Simulation summary

Y₂Pd₂Pt₄Si (space group C2/m) by AM05 (remark: doubtful: it includes the strain energy of another functional's geometry) → excess enthalpy over a mechanical mixture of R3̄m Y₂Pt₆Si and R3̄m Y₂Pd₆Si -14.49 meV/atom